First-principles data

compound	space group	case	theory	remark	result
trigonal BS	P-3m1	-	DFT (LDA)	-	average volume per atom 13.5 A^3/atom
cubic ZnInF3	Pm-3m	-	DFT (LDA)	-	ΔHf -2.16 eV/atom
tetragonal ordered FeSn1.5Si0.5	I4mm	-	AM05	doubtful: it includes the strain energy of another functional's geometry	energy relative to the composition-weighted average of FeSi2 and FeSn2 in their P4/mmm forms 113.6 meV per atom
tetragonal AuNi2W	P4/mmm	-	DFT-PBEsol	-	average volume per atom 13.3 A^3/atom
tetragonal AgLi2SbS4	I-42m	on the lattice of Li2AgAsS4	DFT-PBEsol	-	wavenumber of the lowest-lying optical phonon at the Brillouin zone centre (negative if imaginary) 34.21 cm^-1; average high-frequency dielectric constant 6.897; n_avg (long-wavelength limit, mean over directions) 2.626
rhombohedral RhNaSe2	R-3m	on the lattice of NaRhS2	DFT (LDA)	-	wavenumber of the lowest-lying optical phonon at the Brillouin zone centre (negative if imaginary) 187.9 cm^-1
cubic LaBa3	Fm-3m	-	DFT-PBEsol	without LO-TO splitting	highest Γ-point phonon frequency 73 cm^-1
orthorhombic Sn3AgAu4	Pmm2	-2% uniaxial strain along [001]	PET-OMat-S (machine-learned potential)	-	E(ε) − E(0) 0.703 meV per atom; uniaxial tensile stress (negative in compression) -0.482 GPa
Mo4GeSn3	P-43m	-	DFT-HSE06	-	average volume per atom 28.5 A^3/atom
tetragonal ordered Sn0.1Ge0.3Si0.6	I-4m2	-3% uniaxial strain along [110]	DFT-HSE06	-	average volume per atom 21.9 A^3/atom
monoclinic ordered Ba0.25Sr0.75GaIn	Pm	-	PET-OMat-S (machine-learned potential)	-	ΔHf -0.46 eV/atom
trigonal AlZr3C2N2	P3m1	-	SG4	-	ΔHf -0.87 eV/atom
hexagonal NiPdP	P-62m	on the lattice of FeNiP	DFT-r2SCAN	-	mean density of states in a window of roughly ±0.2 eV centred on EF 0.473 states/eV per atom
orthorhombic BiLi2Rb4Sb	Amm2	+1.5% uniaxial strain along [001]	DFT-r2SCAN	-	E(ε) − E(0) 0.471 meV per atom; uniaxial tensile stress (negative in compression) 0.248 GPa
alpha-Pt2Si	-	-	DFT-r2SCAN	-	wavenumber of the lowest-lying optical phonon at the Brillouin zone centre (negative if imaginary) 34.97 cm^-1
tetragonal Rh4Cr	I4/m	-	AM05	-	mean density of states in a window of roughly ±0.2 eV centred on EF 1.149 states/eV per atom; spin polarisation near the Fermi level 7.72 %; largest local magnetic moment (spin contribution) 1.407 Bohr magnetons